{"formula": "In3Al2N4As", "sg": "R3m", "case": "(11-20) surface, 3.5 Å film", "xc": "HSEsol", "remark": "doubtful: it includes the strain energy of another functional's geometry", "surface energy σ [J/m2]": 0.82}
{"formula": "Fe3Al2", "sg": "No. 43", "xc": "MACE-MPA-0 (machine-learned potential)", "enthalpy of formation [eV/atom]": -0.19}
{"formula": "Be6NiO8", "sg": "No. 225", "xc": "PBEsol+U", "B_0 [GPa]": 221}
{"formula": "Ti3GeN2", "sg": "No. 194", "case": "neutral Ti monovacancy (6-fold site), 48 atoms per supercell", "xc": "DFT (r2SCAN)", "DOS near E_F (about ±0.4 eV) [states/eV per atom]": 0.455}
{"formula": "HgZn2SeTe2", "sg": "No. 156", "case": "substitutional As on the Se site (next to 4 Zn), site fraction 1/6", "xc": "DFT (r2SCAN)", "remark": "doubtful: the moment doesn't fit the electron count, so bands are partly filled on this k-mesh", "net magnetic moment of the simulation cell (spin only) [μB]": 0.554, "highest spin moment of any atom [μB]": 0.075}
{"formula": "WMoRhCo5", "sg": "No. 38", "xc": "vdW-DF2", "DOS near E_F (about ±0.4 eV) [states/eV per atom]": 0.860, "spin polarization near E_F [%]": -2.28, "highest spin moment of any atom [μB]": 0.428}
{"formula": "MnCu4S5", "sg": "No. 82", "xc": "BEEF-vdW", "magnetic moment per atom [Bohr magnetons per atom]": 0.11}
{"formula": "germanium(IV) sulfide", "sg": "No. 122", "case": "substitutional Re on the Ge site, site fraction 1/10", "xc": "r2SCAN0", "remark": "doubtful", "calculated widest gap in the density of states around E_F [eV]": 2.636, "measured": "undoped GeS2 (phase not stated): band gap = 3.4 eV"}
{"formula": "Y2NO", "sg": "No. 166", "case": "substitutional As on the N site, site fraction 1/7", "xc": "MS-PBEl", "DOS near E_F (about ±0.4 eV) [states/eV per atom]": 0.257}
{"formula": "TiNb3", "sg": "No. 123", "case": "substitutional Sc on the Nb site (next to 4 Nb and 4 Ti), with 4.17% scandium", "xc": "hybrid DFT (HSE06)", "DOS near E_F (about ±0.4 eV) [states/eV per atom]": 1.063}
{"formula": "NaGaSe2", "sg": "I-42d", "xc": "r2SCANh", "V/N [Å3/atom]": 26.2}
{"formula": "Li2TaO3", "sg": "C2/m", "case": "neutral Li vacancy (site 3 of 3), 36-atom cell", "xc": "DFT-PBEsol", "remark": "doubtful: the moment doesn't fit the electron count, so bands are partly filled on this k-mesh", "calculated widest gap in the density of states around E_F [eV]": 2.630, "calculated highest occupied to lowest unoccupied eigenvalue gap [eV]": 0.000}
{"formula": "TaMoW2Se8", "sg": "No. 25", "xc": "DFT (LDA)", "remark": "doubtful: it includes the strain energy of another functional's geometry", "mixing enthalpy with respect to Pmm2 TaW3Se8 and Pmm2 TaMo3Se8 [meV/atom]": -0.538}
{"formula": "Sr2CuO2Br", "sg": "R-3m", "case": "(11-20) surface, 6.0 Å film", "xc": "DFT-PBEsol", "surface energy σ [J/m2]": 0.69}
{"formula": "Ga3Al5As7Sb", "sg": "No. 8", "xc": "HLE17", "calculated widest gap in the density of states around E_F [eV]": 1.102, "calculated highest occupied to lowest unoccupied eigenvalue gap [eV]": 1.102}
{"formula": "4Hb-tantalum(IV) sulfide", "sg": "No. 194", "xc": "HSE06+D3(BJ)", "DOS near E_F (about ±0.4 eV) [states/eV per atom]": 0.430}